Calculated properties

Q: What does r²SCAN give for the Ge-vacancy pair (Ge$_{Al}$–V$_{N}$) in AlN (μ$_{tot}$(q = -1) = 1 μB, μ$_{tot}$(q = -2) = 0 μB, q = -2 in a metastable atomic configuration) (remark: one charge is never the lowest (negative U); a lower electronic state was found; such energies were too low in their lab check)?
A: The vertical photoionization energy (electron release from charge -2) is 1.21 eV and the vertical emission energy if radiative (hole capture at charge -2) is 3.69 eV.

Q: What does PBEsol on HSE06 geometries give for the Zr vacancy (V$_{Zr}$) in ZrSiO$_4$ in I4$_1$/amd (charge -1, spin 1/2, about C1 symmetry, nucleus: Si with 4 O at 1.58 to 1.66 Å, 3.25 Å from the atom with the most spin) (remark: this charge is never the stable one; the state is in doubt)?
A: The net spin on the atom (in its Voronoi cell) is -0.001 electrons.

Q: What does rev-vdW-DF2 on r2SCAN+rVV10 geometries give for one NH3 molecule in vitreous GeO$_2$ (at one supercell's bottleneck, with a closest H–O contact of 2.24 Å and its centre 2.81 Å from the nearest atom of the empty host) (remark: not checked against measurements; a learned potential made the glass; one of the path's saddles is unconfirmed, so the barrier may be too low; a lower path may be missing)?
A: The barrier to permeation (highest point of the easiest path through the glass, relative to the free gas) is -0.20 eV and the barrier to diffusion (highest point of the easiest path through the glass, relative to the lowest site) is 1.16 eV.

Task: estimate the GGA-PBEsol result for GaSb in F-43m (shear plane (111), shear direction [-1-12], remaining stresses zero).
Answer: true shear stress (at 21% shear strain) 5.40 GPa, true shear stress (at 24.5% shear strain) 5.59 GPa, true shear stress (at 26.2% shear strain) 5.51 GPa and true shear stress (at 28% shear strain) 5.24 GPa

Task: estimate the HSE06 ΔSCF result for a Hf atom (bonded to 6 O at 2.02 to 2.64 Å and 1 Si at 2.69 Å; 1.9 Å from the defect's centre; 1.1 Å into the monoclinic HfO2 from the interface) at an O vacancy (charge -1; spin moment 1 μB; 0.6 Å into the amorphous SiO2 from the interface) in a stack of monoclinic HfO2(001) on amorphous SiO2 (remark: atoms' shifts narrowly missed their lab check; one small model of the interface; the mean of any spin-split line; the frozen core made Hf's shifts 21% too large in test molecules).
Answer: core-level Hf 4f binding-energy shift (relative to the mean line inside the monoclinic HfO2 without the defect) -1.68 eV

Task: estimate the HSE06-D3(BJ)//r2SCAN+rVV10 result for the etch step (*Ge)2(*GeH)Ge• + SF4(g) → (*Ge)2(*GeH)GeF + SF3(g) (the dangling bond taking F from SF4) on Ge(100)-(2×1), with one H on each dimer atom (1.28 nm² cell) (remark: this method missed its lab check on barriers; its electronic state is in doubt; semilocal DFT tends to lower or remove radicals' barriers).
Answer: reverse barrier (from the adsorbed products) 1.17 eV

Task: estimate the harmonic transition-state theory on r2SCAN+rVV10//rev-vdW-DF2 result for the reaction Co(Me-amd)2* → Co(Me-amd)* + Me-amd* on Si-terminated CoSi2(111) precovered with 5.4 CH3 per nm² (1.49 nm² cell, Me-amd: N,N'-dimethylacetamidinate) (remark: the same calculation in rev-vdW-DF2 missed its lab check on clean surfaces' barriers; the barrier may be far too high, as the path may not begin at the reactant's lowest pose; the surface itself rearranges; the barrier may be far too high, as the top wasn't joined to the reactant; no saddle, as the path falls straight to the products; may be too fast, as any rise to the separated fragments isn't counted; may be bound too weakly, as this method favours another spin).
Answer: log10 of the reaction probability per collision from the gas (300 °C, if the layer doesn't block it) 0.0

Task: estimate the transition-state theory on HSE06-D3(BJ)//r2SCAN+rVV10 with a CCSD(T) cluster correction result for the reaction O-SiH2Me* + H2O → O-SiHMe(OH)* + H2 (co-reactant's ligand exchange; following O-H* + SiH3Me → O-SiH2Me* + H2; the grafted Si is bonded to one O of the surface) on SiO$_2$(101) (α-cristobalite, 4.9 single silanols/nm²) (periodic cell with a 1.63 nm² cross section) (remark: r2SCAN+rVV10 missed its lab check on barriers).
Answer: log10 of the rate of crossing the barrier in s⁻¹ (from the gas at 1 Torr, per free site, 100 °C) -12.4, log10 of the rate of crossing the barrier in s⁻¹ (from the gas at 1 Torr, per free site, 200 °C) -9.9, log10 of the rate of crossing the barrier in s⁻¹ (from the gas at 1 Torr, per free site, 300 °C) -8.2, log10 of the rate of crossing the barrier in s⁻¹ (from the gas at 1 Torr, per free site, 400 °C) -7.0, log10 of the rate constant of crossing the barrier in s⁻¹ (from the adsorbed state, 100 °C) -9.7 and log10 of the rate constant of crossing the barrier in s⁻¹ (from the adsorbed state, 200 °C) -5.6

Q: What does RPBE//rev-vdW-DF2 give for the reaction Al(CH3)2Cl* → Al(CH3)Cl* + CH3* on Al/Ni-terminated NiAl(110) precovered with 3.0 (EtCp) per nm² (simulation cell of 1.64 nm² in the surface plane)?
A: The energy of the transition state relative to the gas-phase reactant is 1.68 eV.

Q: What does B3LYP-D4/C-PCM give for the second transition state in the aqueous cleavage of the In-O bond of In(OH)2(H2O)-OSn(OH)3 (a cluster model of an oxide of In, Ga, Zn or Sn, such as IGZO or ITO) by HF (3 further explicit waters, etchant at 1 mol/L, a path on which the metal first binds the new group; at this point: In-O breaks)?
A: The magnitude of the imaginary frequency is 58 cm-1.

Q: What does RPBE give for a silicon dangling bond back-bonded to one silicon and two germanium atoms near the interface of HfO$_2$/SiO$_2$ on Si$_{0.75}$Ge$_{0.25}$(001) biaxially strained to match silicon (0.6 Å into the Si0.75Ge0.25 from interface 4, the lower (001) face of Si0.75Ge0.25 against SiO2, total charge 0, reaction: Si• + H2 → Si-H + H) (remark: one path at one site in one model; an end point may not be fully relaxed; the same calculation in HSE06 missed its lab check)?
A: The reaction energy from separated reactants to separated products is 1.49 eV.

Q: What does PBEsol on r2SCAN+rVV10 geometries give for a wurtzite-type ZnO(0001) capacitor with Zr-terminated ZrN(111) electrodes at zero bias (single-domain film of 8 cation layers, rocksalt ZrN strained to the film lattice) (remark: not checked against measurements; an interface reacted; sensitive to the k-mesh; a band edge is near the Fermi level in r2SCAN+rVV10, so carriers may spill into the film)?
A: The out-of-plane electric field in the film (negative if it opposes the polarization) is -0.2 MV/cm.